Calculated properties

[PET-OMat-S (machine-learned potential)] Hg2 Te3 Zn1 (space group C2), +1% isotropic strain within the (100) plane: energy relative to the unstrained cell = 0.415 meV/atom, mean in-plane stress, positive in tension = 0.211 GPa
[PET-MAD-S 1.6 (machine-learned potential)] Cd5 Ga3 (space group Pmmm), (010) in-plane biaxial strain of +3%, no out-of-plane cell relaxation: energy relative to the unstrained cell = 11.96 meV/atom, mean in-plane stress, positive in tension = 2.841 GPa
[SevenNet-l3i5+D3(BJ) (machine-learned potential)] Ta3Nb3Br16 (space group Cm), +1% biaxial strain in the (001) plane, other dimensions held: energy relative to the unstrained cell = 1.986 meV/atom, mean in-plane stress, positive in tension = 1.211 GPa
[GGA-PBEsol] silver orthoborate (Ag3BO3) (space group R32), uniaxial ε_[0001] = +2.4%, ε⊥ = 0: energy relative to the unstrained cell = 1.293 meV/atom, uniaxial stress, positive in tension = 1.685 GPa
[PET-OMAD-S (machine-learned potential)] β-tin-type InSb (space group I-4m2), -0.5% biaxial strain in the (001) plane: energy relative to the unstrained cell = 0.434 meV/atom, mean in-plane stress, positive in tension = -0.526 GPa
[SevenNet-l3i5 (machine-learned potential)] Au2 Cu1 (space group P-3m1), -0.75% isotropic strain within the (0001) plane: energy relative to the unstrained cell = 0.870 meV/atom, mean in-plane stress, positive in tension = -1.122 GPa
[revTPSS] Cs1 I6 Pt1 Rb1 (space group F-43m), -2.4% isotropic strain within the (111) plane: energy relative to the unstrained cell = 3.490 meV/atom, mean in-plane stress, positive in tension = -0.586 GPa
[MACE-MPA-0+D3(BJ) (machine-learned potential)] O6 Sn1 Sr2 Zr1 (space group P4/m), -1% isotropic strain within the (001) plane: energy relative to the unstrained cell = 2.400 meV/atom, mean in-plane stress, positive in tension = -2.843 GPa
[PBE+D3(BJ)] Li2CdSiS4 (space group I-4), -3% uniaxial strain along [001]: energy relative to the unstrained cell = 1.530 meV/atom, uniaxial stress, positive in tension = -0.748 GPa
[TPSS] Cd1 S3 Zn2 (space group P3m1), -3.6% strain applied along the [1-100] axis: energy relative to the unstrained cell = 7.520 meV/atom, uniaxial stress, positive in tension = -2.333 GPa
[r²SCAN] ZrSi4GeN8 (space group I-4), +0.8% biaxial strain in the (001) plane: energy relative to the unstrained cell = 0.976 meV/atom, mean in-plane stress, positive in tension = 1.949 GPa
[vdW-DF-C09] S (space group Pm-3m), +1.5% uniaxial strain along [111] (remark: doubtful: the k-mesh, or the interpolation on it, may be too coarse): energy relative to the unstrained cell = -0.496 meV/atom, uniaxial stress, positive in tension = 0.080 GPa
[PET-OMat-S (machine-learned potential)] Fe3 Ni1 Pt1 (space group P4mm), +0.8% strain applied along the [001] axis: energy relative to the unstrained cell = 0.210 meV/atom, uniaxial stress, positive in tension = 0.663 GPa
[MACE-MPA-0+D3(BJ) (machine-learned potential)] WZ aluminum arsenide, -3% isotropic strain within the (0001) plane: energy relative to the unstrained cell = 21.68 meV/atom, mean in-plane stress, positive in tension = -5.113 GPa
[MACE-MPA-0 (machine-learned potential)] C2 In2 Ti3 Zr3 (space group P-4m2), +0.75% isotropic strain within the (001) plane: energy relative to the unstrained cell = 1.516 meV/atom, mean in-plane stress, positive in tension = 1.854 GPa
[MACE-MPA-0 (machine-learned potential)] Al1 Ga3 In2 N6 (space group Cm), -1.5% isotropic strain within the (100) plane: energy relative to the unstrained cell = 6.341 meV/atom, mean in-plane stress, positive in tension = -5.428 GPa
[GGA-PBEsol] N2 Nb1 Ta1 (space group Imm2), (001) in-plane biaxial strain of +3%, no out-of-plane cell relaxation: energy relative to the unstrained cell = 49.56 meV/atom, mean in-plane stress, positive in tension = 23.78 GPa
[GGA-PBE] As1 H1 Sr2 (space group P4/mmm), -3% isotropic strain within the (001) plane: energy relative to the unstrained cell = 16.73 meV/atom, mean in-plane stress, positive in tension = -3.482 GPa
[AM05] Al1 As3 Ga2 (space group Imm2), +4.5% isotropic strain within the (001) plane: energy relative to the unstrained cell = 29.22 meV/atom, mean in-plane stress, positive in tension = 4.343 GPa
[PBE+D3(BJ)] Al1 Ga1 N1 P1 (space group P3m1), -0.8% isotropic strain within the (0001) plane: energy relative to the unstrained cell = 1.514 meV/atom, mean in-plane stress, positive in tension = -1.936 GPa
[GGA-PBE] Ge1 N4 Si2 (space group P21/m), (001) in-plane biaxial strain of +1.6%, no out-of-plane cell relaxation (remark: doubtful): energy relative to the unstrained cell = 8.509 meV/atom
[GGA-PBEsol] Pb2 S1 Se1 (space group P4/mmm), +2.4% isotropic strain within the (001) plane: energy relative to the unstrained cell = 13.05 meV/atom, mean in-plane stress, positive in tension = 3.126 GPa
[CHGNet 0.3.0 (machine-learned potential)] Co1 Mn1 Ni3 Pd3 (space group P-4m2), -3% isotropic strain within the (001) plane: energy relative to the unstrained cell = 9.819 meV/atom, mean in-plane stress, positive in tension = -4.366 GPa
[BKS (force field)] beta-cristobalite silica (space group I-42d), +1% isotropic strain within the (001) plane (remark: doubtful): energy relative to the unstrained cell = 1.432 meV/atom, mean in-plane stress, positive in tension = 1.354 GPa